CdHgZn2S4 (Pm) | HSE06 (remark: doubtful) | hole effective mass m_h* harmonically averaged over directions 0.423 m₀
Zn4HfGeO8 (C2/m, #12) | PBEsol | effective mass of electrons 0.27 m₀